Computed values

[r2SCAN meta-GGA] hexagonal SrCuGa in P-6m2: volumetric mass density = 5.16 g/cm³, decomposition energy ΔEd (compound minus competing phases) = 57 meV per atom, cohesive energy of the solid = 3.14 eV per atom, Fermi-level density of states = 0.60 per eV per atom
[r2SCAN+D4] rhombohedral GeSbTe3 in R-3: formation enthalpy = -0.11 eV per atom
[optB86b-vdW] orthorhombic stannous oxide in Pmc2_1: magnetization M = 0.00 μB/atom
[r2SCAN meta-GGA] hexagonal ScBeAs in P6_3/mmc: volumetric mass density = 4.73 g/cm³, cohesive energy of the solid = 4.38 eV per atom, Fermi-level density of states = 0.201 per eV per atom